First-principles data

Within RPBE, Ni at the fcc Cu Σ7 (321)[-111] symmetric tilt GB (one solute atom per 0.96 nm²) (remark: the same calculation in r2SCAN missed its lab check) is found to have a segregation energy at the preferred site with respect to the substitutional position in bulk Cu (negative = exothermic) of 0.01 eV. Within DFT (r2SCAN), Mn at the coincidence interface of Cu(111) with O-terminated α-Al2O3(0001) (substituting on the most compressed Cu site, one solute atom per 0.72 nm², matched at 13:4 surface cells, rotated by 13.9°, Al2O3 strained by -4.2% and -4.2%) (remark: not checked against measurements; an idealized interface, with no sites tried inside the Al2O3; a lower, rearranged form isn't counted; the host has moments that may be an artifact) is found to have an E<sub>seg</sub> vs. substitutional solute in bulk Cu (E<sub>seg</sub> < 0: segregation favored) of -2.35 eV. Within DFT (r2SCAN), Se at the coincidence interface of Cu(111) with bcc Ta(110) (one solute atom per 0.78 nm², matched at 14:10 surface cells, rotated by 10.2°, Ta strained by 3.1% and -2.7%) (remark: not checked against measurements; an idealized interface, with no sites tried inside the Ta) is found to have a segregation energy at the preferred site with respect to the substitutional position in bulk Cu (negative = exothermic) of -0.86 eV. Cr at the Cu/TiN coincidence phase boundary with (111) planes facing each other and N-terminated TiN (one solute atom per 0.66 nm², matched at 4:3 surface cells, rotated by 30°, TiN strained by -2.4% and -2.4%) was studied in DFT-PBEsol (remark: not checked against measurements; an idealized interface, with no sites tried inside the TiN; the two sides sheared, so it depends on the coverage), where its segregation energy at the preferred site with respect to the substitutional position in bulk Cu (negative = exothermic) equals -1.42 eV. Within DFT-PBEsol, Pd at the coincidence interface of Cu(111) with N-terminated wurtzite AlN(000-1) (one solute atom per 0.72 nm², matched at 13:9 surface cells, rotated by 13.9°, AlN strained by -2.2% and -2.2%) (remark: not checked against measurements; an idealized interface, with no sites tried inside the AlN; the cell's two interfaces act on each other across the thin layer) is found to have a segregation energy at the preferred site with respect to the substitutional position in bulk Cu (negative = exothermic) of -0.04 eV.